Q: What does r2SCAN give for an O atom (bonded to 3 In; to 4 In without the defect; 3.20 Å from the defect) at an O vacancy holding two H (charge +2; as one H on metal and a hydroxyl; the missing O was bonded to 3 In; nearest metals In at 2.1 Å, In at 2.1 Å, In at 2.2 Å, In at 3.0 Å and In at 3.5 Å) in amorphous multicomponent oxide with In, Ga and Zn cations in a mole ratio of 4:1:1 (remark: not checked against measurements; a learned potential made the glass; the structure isn't a minimum in HSE06; without the cell's charged background, about 0.2 eV higher per unit of positive charge; with the core hole its sign may differ)?
A: The initial-state O 1s binding-energy shift (relative to its element's mean in the defect-free film) is -0.10 eV and the initial-state O 1s binding-energy shift (relative to the same atom without the defect) is 0.03 eV.

Task: estimate the RPBE result for a Si dangling bond (backed by two Si and one Ge, a centre of the Pb family) near the interface of SiO2 on Si0.5Ge0.5(001) strained to Si (0.9 Å into the Si0.5Ge0.5 from interface 1, total charge 0, reaction: Si-H → H in one of that atom's back bonds) (remark: one path at one site in one model; the same calculation in HSE06 missed its lab check).
Answer: forward barrier 1.58 eV, reverse barrier 0.03 eV and reaction energy (final less initial state) 1.55 eV